- OH-covered a-SiO₂ with 4.1 OH nm⁻², reaction O-H* + SiH2(NHtBu)2 → O-SiH2(NHtBu)* + tBuNH2 (first ligand exchange), slab model with a 1.45 nm² lateral cell: RPBE//r2SCAN+rVV10 (remark: r2SCAN+rVV10 missed its lab check on barriers; one patch of a glass that a learned potential made) surface reaction barrier from the adsorbed reactant, E_act -0.08 eV, ETS − E(separated reactants) 0.19 eV, barrier for the back reaction of the adsorbed products 0.49 eV, overall activation energy, largest rise from any state to a later one, with desorption included 0.27 eV
- carbon adatom on the silicon-terminated TaSi₂(101̄2) surface: r2SCAN+rVV10//rev-vdW-DF2 (remark: the same calculation in rev-vdW-DF2 missed its lab check; the surface itself rearranges) formation energy relative to CH₄(g) and H₂(g) 2.09 eV